First-principles data

At the PET-OMat-S (machine-learned potential) level, Ta4Pd (No. 87) shows a Hill shear modulus of 53.10 GPa, a VRH-averaged elastic modulus E of 145.9 GPa, a C11 of 249.6 GPa, a C12 of 146.4 GPa, a C13 of 177.2 GPa and a C33 of 244.2 GPa.
According to MACE-MPA-0 (machine-learned potential), CsAlS2 (No. 166) has a Hill shear modulus of 27.37 GPa, a VRH-averaged elastic modulus E of 69.40 GPa, a C11 of 80.50 GPa, a C12 of 41.52 GPa, a C13 of 20.88 GPa and a C33 of 122.2 GPa.
According to PET-OMat-S (machine-learned potential), MnFe6Ni (No. 25) has a Hill shear modulus of 73.64 GPa, a VRH-averaged elastic modulus E of 185.3 GPa, a Poisson's ratio (Voigt–Reuss–Hill average) of 0.258, a longitudinal acoustic velocity (polycrystalline average) of 5.269 km s⁻¹, a transverse wave speed cT in a polycrystalline solid of 3.009 km s⁻¹ and a ΘD (elastic) of 441.6 K.
According to PET-OMat-S (machine-learned potential), Au5NiBi (No. 123) has a Hill shear modulus of 21.68 GPa, a VRH-averaged elastic modulus E of 60.60 GPa, a C11 of 116.7 GPa, a C12 of 90.09 GPa, a C13 of 85.53 GPa and a C33 of 136.4 GPa.
According to PET-OMat-S (machine-learned potential), Mg4Pt3In (P4/mmm) has a Hill shear modulus of 41.09 GPa, a VRH-averaged elastic modulus E of 107.9 GPa, a C11 of 144.3 GPa, a C12 of 69.25 GPa, a C13 of 81.11 GPa and a C33 of 114.4 GPa.
According to CHGNet 0.3.0 (machine-learned potential), VGa2O4 (No. 74) has a Hill shear modulus of 41.94 GPa, a VRH-averaged elastic modulus E of 114.5 GPa, a Poisson's ratio (Voigt–Reuss–Hill average) of 0.365, a longitudinal acoustic velocity (polycrystalline average) of 6.021 km s⁻¹, a transverse wave speed cT in a polycrystalline solid of 2.772 km s⁻¹ and a ΘD (elastic) of 417.4 K.
According to SevenNet-0 (machine-learned potential), LiNbO3-type zinc tin trioxide has a Hill shear modulus of 64.99 GPa, a VRH-averaged elastic modulus E of 172.8 GPa, a C11 of 281.4 GPa, a C12 of 144.5 GPa, a C13 of 116.3 GPa and a C33 of 223.7 GPa.
At the PET-OMat-S (machine-learned potential) level, hafnium(IV) sulfide (No. 29) shows a Hill shear modulus of 43.55 GPa, a VRH-averaged elastic modulus E of 113.8 GPa, a Poisson's ratio (Voigt–Reuss–Hill average) of 0.307, a longitudinal acoustic velocity (polycrystalline average) of 4.809 km s⁻¹, a transverse wave speed cT in a polycrystalline solid of 2.538 km s⁻¹ and a ΘD (elastic) of 311.9 K.